Computed values

crystal  space group  system  method  remark  result
TiCoAl(1 0 0)  No. 63  7.7 Å thin film  PBEsol  -  E_surf 2.2 J/m^2
Co2FeSi  Fm-3m  Zr substituting for Fe, 1 in 8  PBEsol  -  unit-cell parameter a 5.597 angstrom; average of the 8 shortest interatomic distances from the doping site 2.514 angstrom; atomic volume change ΔΩ/Ω0 2.588 %
Ba2LaNbO6  No. 87  neutral La monovacancy, 40-atom simulation cell, with respect to the elemental phases  MS0  doubtful: it includes the strain energy of another functional's geometry  E_f 11.3 eV
SrMgIn3  I-4m2  Ag substituting for In (5-fold site), 1 in 15  HSE12s  -  average DOS within approximately ±0.4 eV of the Fermi level 0.275 states/eV per atom
Rh5Si3  Pbam  (010) surface, 15.2 Å film  LDA  doubtful: it includes the strain energy of another functional's geometry  E_surf 2.6 J/m^2
CaCoNiSi2  No. 119  -  HSE06  -  calculated band gap 0.0 eV
SiTe  Cmc21  sheet, 3 layers  HISS+SOC  -  calculated minimum direct band gap 1.383 eV
CdHgTe2  -  thin film exposing the (001) face, ~12 Å thick, indexed on the ordered crystal's axes, outermost Te replaced by Se  HSE12s  -  conduction band minimum below the vacuum level 3.9 eV